HgZn3S4 in P3m1, +1.5% biaxial strain in the (0001) plane, other dimensions held
functional: PBE
remark: doubtful
direction-averaged optical dielectric constant: 6.949
long-wavelength index of refraction (isotropic average): 2.636

ordered PtSi$_{0.25}$Ge$_{0.75}$ in #6, biaxial ε$_∥$ = +0.5%, (010) plane
functional: MACE-MPA-0 (machine-learned potential)
average volume per atom: 16.4 Å3/atom

ordered Sn$_{0.5}$Si$_{0.5}$O$_2$ in #65, biaxial ε$_∥$ = -0.75%, (001) plane
functional: PBE
E(ε) − E(0): 1.572 meV atom⁻¹
mean in-plane normal stress in the tension-positive convention: -2.956 GPa

La$_2$NiSnO$_6$ in #123, with the lattice vectors of La$_2$NiGeO$_6$
functional: LDA
remark: doubtful
max. atomic spin moment m$_s$: 0.413 Bohr magnetons

ScAlN2 in P4/mmm, -1.6% biaxial strain in the (110) plane
functional: HSE03
theoretical band gap: 1.53 eV

Cs3RbLi2In2I12 in R3m
functional: PBEsol
average volume per atom: 40.0 Å3/atom

Zr$_2$TiO$_6$ in #164
functional: PBEsol
remark: doubtful: it includes the strain energy of another functional's geometry
formation energy: -3.29 eV per atom

Au$_3$CuSn$_4$ in #12, biaxial ε$_∥$ = -2%, (001) plane
functional: r2SCAN
average volume per atom: 21.6 Å3/atom

Mg$_2$ZnO$_3$ in #164
functional: GW (G0W0@PBE)
theoretical band gap: 4.85 eV

Sn$_2$F$_3$I in #63
functional: PBEsol
electron effective mass: 0.38 m0

NiZnGa$_4$ in #12, biaxial ε$_∥$ = -2.25%, (001) plane
functional: PBE
density of states within about 0.2 eV of the Fermi energy: 0.320 states/eV per atom

Li$_3$Ga in #225
functional: PBEsol
density of states within about 0.2 eV of the Fermi energy: 0.393 states/eV per atom
mean Fermi speed: 8.138 10⁵ m/s
Voigt–Reuss–Hill shear modulus: 17.99 GPa
E$_{VRH}$: 44.61 GPa
second-order elastic constant C$_{11}$: 38.07 GPa
second-order elastic constant C$_{12}$: 23.88 GPa